r2SCAN+rVV10 run on BH₃ on an amorphous HfO₂ film surface with [OH] = 6.7 nm⁻², molecular adsorption, coverage 0.84 nm⁻² (remark: not checked against measurements; one small patch, and a learned potential made the glass) finished: adsorption energy (against half a free B2H6 molecule) = -0.88 eV
r2SCAN+rVV10 run on AlMe2Cl adsorbed on α-cristobalite SiO2(101) with 4.9 OCH3 per nm², molecular adsorption, coverage 0.61 nm⁻² (remark: not checked against measurements; distant slab atoms move, so it may depend on the cell's size; at best metastable, as a reacted form is lower in r2SCAN+rVV10) finished: adsorption energy (against half a free [AlMe2Cl]2 molecule) = -0.52 eV
RPBE//r2SCAN+rVV10 run on clean GaN(000-1)-2×2 with Ga adatoms, reaction GaCl(g) → GaCl* (adsorption of a growth species), 1.05 nm² cell (remark: not checked against measurements; a bond of the slab itself opens; includes a rearrangement of the surface) finished: adsorption energy (negative if bound) = -1.52 eV
HSE06-D3(BJ) on r2SCAN+rVV10 geometries run on one HF molecule on free-standing monolayer h-BN with a ten-atom hole (two fused rings) whose 8 rim atoms each carry one H, the relaxed defect's two sides differ, and one is called the upper (remark: r2SCAN+rVV10 missed its lab check on the few such cases measured) finished: adsorption energy (in its physisorption well on the upper side, negative if bound) = -0.250 eV
r2SCAN+rVV10 run on AlMe2Cl adsorbed on diamond(111), with one H on each top C atom, coverage 1.14 per nm², intact (remark: not checked against measurements) finished: adsorption energy (against half a free [AlMe2Cl]2 molecule) = 0.26 eV
RPBE-D3//r2SCAN+rVV10 run on BH₃ on clean Ge(100)-p(2×2) with buckled dimers, molecular adsorption, coverage 0.78 nm⁻² (remark: the same calculation in r2SCAN+rVV10 missed its lab check) finished: adsorption energy (against half a free B2H6 molecule) = -0.07 eV
ωB97M-V//r2SCAN+rVV10 run on AlMe2Cl adsorbed on bare amorphous Al2O3, molecular adsorption, coverage 0.90 nm⁻² (remark: not checked against measurements; one small patch, and a learned potential made the glass; at best metastable, as a reacted form is lower in r2SCAN+rVV10) finished: adsorption energy (against half a free [AlMe2Cl]2 molecule) = -2.12 eV